| Formula | Space group | System | Method | Remark | Result |
|---|---|---|---|---|---|
| CNH$_{2}$* → CNH* + H* on Ni/Si-terminated NiSi(111) | - | - | RPBE//rev-vdW-DF2 | - | barrier height from the adsorbed reactant to the transition state 0.84 eV |
| O$_{2}$ molecule at an interstitial site in amorphous InGaZnO with an In:Ga:Zn ratio of 5:1:3 | - | at a site beside a void where it rests at charge -1 as a superoxide ion, with O bonded to In at 2.46 Å, and O bonded to Zn at 2.09 Å, Zn at 2.16 Å | HSE06 (relaxed in HSE06) | a learned potential made the glass; not checked against measurements, and a related check on crystals missed; one site in one model | trap depth E$_{c}$ − E$_{t}$ (-/2-) 0.31 eV |
| bare Mo(110) | - | MoO2Cl2 adsorbed on a full inhibitor layer of ethanethiol (bound by EtSH → C2H5S* + ½ H2; 5.9 per nm²), less one molecule per cell,, 1.54 nm² cell, gas at 10 Pa | transition-state theory on optB88-vdW//r²SCAN+rVV10 | not checked against measurements; it binds more strongly between the inhibitors; the adsorbed precursor is ionized, so this holds only at about one per cell; with estimated vibrations | log10 of the fractional coverage of physisorbed or chemisorbed intact molecules in equilibrium with the gas at 400 °C, not counting reactions -5.7 |
| dissociation of RuO$_{2}$I$_{2}$ into RuOI$_{2}$ and O in the gas phase | - | - | B2GP-PLYP-D3(BJ)//ωB97X-D3(BJ) | not checked against measurements; a ground state's spin is unsure | bond cleavage energy at 0 K 4.57 eV |
| polar orthorhombic HfO$_{2}$ | Pca2$_{1}$ | F$_\text{O}$–C$_\text{O}$, charge-state-specific ground-state geometry | r²SCAN | unreliable, as a carrier is only weakly bound; not checked against measurements | rate of change of the formation energy with equibiaxial tensile strain in (001), charge -3, Fermi level at the top of the valence band -120 meV/%; strain derivative of the defect formation energy under uniaxial tension along [100], charge state -3, Fermi level at the VBM 28 meV/% |
| polar orthorhombic (Pca21) ZrO2 with Sc on 12.5% of the cation sites and Nb on 12.5% of the cation sites | - | stress-free, one quasi-random Zr24Sc4Nb4O64 cell, single domain, axis 1 the long one and 3 along the polarization as counted from fluorite | r²SCAN+rVV10 | - | e33^clamped-ion 0.67 C/m²; internal-strain contribution to the piezoelectric constant e33 -2.38 C/m²; clamped-ion elastic constant C33 424 GPa |
| wurtzite Al$_{0.75}$Sc$_{0.25}$N with substitutional Be on 6.25% of cations, charge-compensated by N vacancies on 2.08% of the N sublattice | - | no applied stress, one SQS realization with cell contents Al$_{33}$Sc$_{12}$Be$_{3}$N$_{47}$ | HSE06 | not checked against measurements | a lattice parameter 3.217 Å; lattice constant c 4.998 Å |
| gas-phase reaction Al(dmap)Cl2 → Al(CH3N(CH2)CH3)Cl2 + CH3CHO | - | dmap: 1-dimethylamino-2-propoxide | rev-vdW-DF2//PBE0-D3(BJ) | not checked against measurements | ΔH_298K of reaction 255.2 kJ/mol |
| amorphous Ta2O5 with 4.7 OH per nm² | - | HfCl4 adsorbed on a full inhibitor layer of ethanol (bound by EtOH + OH* → C2H5O* + H2O; 4.7 per nm²), less one molecule per cell,, 1.27 nm² cell | transition-state theory on rev-vdW-DF2//r²SCAN+rVV10 | not checked against measurements; one patch of a glass that a learned potential made; the slab has a lower form; with estimated vibrations | activation energy of non-dissociative desorption at 250 °C (Arrhenius) 1.02 eV; log10 k$_{des}$ (k$_{des}$ in s⁻¹) for desorption of the intact molecule at 150 °C 5.3; log10 k$_{des}$ (k$_{des}$ in s⁻¹) for desorption of the intact molecule at 250 °C 7.6; log10 k$_{des}$ (k$_{des}$ in s⁻¹) for desorption of the intact molecule at 350 °C 9.2 |
| low quartz (SiO$_{2}$) | - | Fe$_\text{i}$ center, net magnetization 3 μB (q = -1), 2 μB (q = -2), metastable geometry for q = -2 | r²SCAN | one vibration describes it poorly; from an extrapolated curve; such values missed their lab check | S (q = -2, from the q = -1 geometry) 79 |
| an isolated pair of neutral Sr and W atoms | - | lowest electronic state found, head-on collision, by centre-of-mass energy | scalar-relativistic ωB97M-V | not checked against measurements | minimum internuclear distance at a collision energy of 300 eV 0.941 Å; minimum internuclear distance at a collision energy of 1000 eV 0.695 Å; minimum internuclear distance at a collision energy of 3000 eV 0.513 Å |
| SF$_{6}$ on pristine cubic (bixbyite) In$_{2}$O$_{3}$(111) | - | molecular adsorption, coverage 0.56 nm⁻² | RPBE-D3//r²SCAN+rVV10 | not checked against measurements | binding energy to the surface (negative if bound) -0.26 eV |
| reaction cyclo[CH(SiCl2)CHCHCHCH]* → cyclo[CH(SiCl)CHCHCHCH]* + Cl* on CoSi2(111) | - | - | non-spin-polarized r²SCAN+rVV10//rev-vdW-DF2 | the same calculation in rev-vdW-DF2 missed its lab check; these minima needn't be the lowest | forward reaction barrier relative to the local minimum directly before the TS 0.279 eV; reverse reaction barrier, E$_{b}$,rev, from the minimum reached by downhill relaxation from the TS to the product side 0.393 eV |
| m-ZrO$_{2}$($\bar{1}$11) hydroxylated with 4.5 bridging OH nm⁻² | - | reaction [C2H3O2]* + MoCl5 → Cl* + [C2H3O2]MoCl4* at a full inhibitor layer of acetic acid (bound by AcOH + OH* → C2H3O2* + H2O; 4.5 per nm²), surface cell area 1.33 nm², p = 10 Pa | transition-state theory on HSE06-D3(BJ)//r²SCAN+rVV10 | not checked against measurements; an unconfirmed saddle; other bonds change too; with estimated vibrations | log10 of the rate constant from the adsorbed state in s⁻¹ at 400 °C 5.7 |
| N2O adsorbed on bare Ge(100), with buckled dimers (p(2×2)) | - | coverage 0.78 per nm², reacted: split into N2 (unbound) and O (on Ge), 1 N-O bond opened | rev-vdW-DF2//r²SCAN+rVV10 | the same calculation in r2SCAN+rVV10 missed its lab check; other products may be lower | energy of reactive adsorption from the gas phase, negative for exothermic adsorption -2.88 eV |
| InP | F-43m | N on P's site at the intrinsic stacking fault on (111), charge 0, relative to its site in the bulk | HSE06 on r²SCAN geometries (VASP) | not checked against measurements | site energy at 0.4 Å from the fault center toward the anion face (hexagonal stacking) -0.007 eV; site energy at 3.0 Å from the fault center toward the cation face (hexagonal stacking) -0.013 eV |